Simulation summary

When Lu<sub>4</sub>AlNbO<sub>10</sub> in No. 9 (+3% (001) biaxial strain) is calculated with GGA-PBE, the electron effective mass m* is 0.57 m_e.
When AuAlN<sub>2</sub> in No. 160 is calculated with PET-MAD-S 1.6 (machine-learned potential), the VRH shear modulus G is 45.66 GPa, the Hill Young's modulus E<sub>H</sub> is 125.1 GPa, the elastic constant C<sub>11</sub> is 239.2 GPa, the elastic constant C<sub>12</sub> is 122.5 GPa, the elastic constant C<sub>13</sub> is 106.8 GPa and the elastic constant C<sub>33</sub> is 298.8 GPa.
When TaRu in No. 123 is calculated with PW91, the calculated band gap is 0.00 eV.
We ran SCAN on TaAsO in No. 14 (remark: doubtful: it includes the strain energy of another functional's geometry) and found that its E<sub>form</sub> is -1.36 eV/atom.